With M05-2X, we obtain for pyrite-type SnO2 in Pa-3 a strong-absorption onset (α = 10 μm⁻¹) of 6.769 eV, a spectral reflectance at 589 nm of 8.114 %, a real part of the complex refractive index at 589 nm of 1.797, a real part of the complex refractive index at 193 nm of 2.045 and an absorption index k at 193 nm of 0.001. Measurements on SnO2 (P42/mnm) find a refractive index of 1.997 (at 589 nm). With HSE12, we obtain for monoclinic VSeSH in Pm a strong-absorption onset (α = 10 μm⁻¹) of 2.760 eV, a spectral reflectance at 589 nm of 35.95 %, a real part of the complex refractive index at 589 nm of 3.994, an absorption index k at 589 nm of 0.001, a real part of the complex refractive index at 193 nm of 1.626 and an absorption index k at 193 nm of 2.713. Calculations on monoclinic GaAgP₂Se₆ in C2 with mTASK yield a strong-absorption onset (α = 10 μm⁻¹) of 3.065 eV, a spectral reflectance at 589 nm of 24.18 %, a real part of the complex refractive index at 589 nm of 2.922, an absorption index k at 589 nm of 0.177, a real part of the complex refractive index at 193 nm of 2.487 and an absorption index k at 193 nm of 1.352. Calculations on tetragonal CrIn₂O₆ in I4̄2m with DD-r2SCANH yield a strong-absorption onset (α = 10 μm⁻¹) of 4.112 eV, a spectral reflectance at 589 nm of 14.74 %, a real part of the complex refractive index at 589 nm of 2.247, an absorption index k at 589 nm of 0.000, a real part of the complex refractive index at 193 nm of 2.189 and an absorption index k at 193 nm of 1.331. Calculations on rhombohedral NbTaSr₃O₈ in R3m with mBEEF yield a strong-absorption onset (α = 10 μm⁻¹) of 5.776 eV, a spectral reflectance at 589 nm of 9.881 %, a real part of the complex refractive index at 589 nm of 1.917, an absorption index k at 589 nm of 0.000, a real part of the complex refractive index at 193 nm of 2.497 and an absorption index k at 193 nm of 0.723. Calculations on LaScVAsO8 in I-4m2 with HSE yield a strong-absorption onset (α = 10 μm⁻¹) of 5.367 eV, a spectral reflectance at 589 nm of 10.23 %, a real part of the complex refractive index at 589 nm of 1.941, an absorption index k at 589 nm of 0.000, a real part of the complex refractive index at 193 nm of 2.311 and an absorption index k at 193 nm of 0.631. With LAK, we obtain for Pb8Se3S5 in P2/m a strong-absorption onset (α = 10 μm⁻¹) of 2.130 eV, a spectral reflectance at 589 nm of 39.56 %, a real part of the complex refractive index at 589 nm of 4.343, an absorption index k at 589 nm of 0.442, a real part of the complex refractive index at 193 nm of 0.762 and an absorption index k at 193 nm of 1.532. With B1WC, we obtain for cubic CuBC₄N₄ (copper(I) tetracyanoborate) in P4̄3m a strong-absorption onset (α = 10 μm⁻¹) of 4.757 eV, a spectral reflectance at 589 nm of 8.093 %, a real part of the complex refractive index at 589 nm of 1.795, an absorption index k at 589 nm of 0.000, a real part of the complex refractive index at 193 nm of 0.286 and an absorption index k at 193 nm of 0.500.